Computed values

Q: What does PBEsol on HSE06 geometries give for the V_As–Zn_Ga pair in GaAs (charge -1, spin 1/2, about Cs symmetry, nucleus: As with 4 Ga at 2.44 to 2.49 Å, 2.49 Å from the atom with the most spin, mean of 2 alike) (remark: this charge is never the stable one; the isotropic part lacks core polarization; in a test radical the isotropic part was over 25% off the all-electron value)?
A: The isotropic hyperfine coupling to arsenic-75 is 114 MHz and the ⁷⁵As anisotropic hyperfine constant b (A∥ = a + 2b) is 15.2 MHz.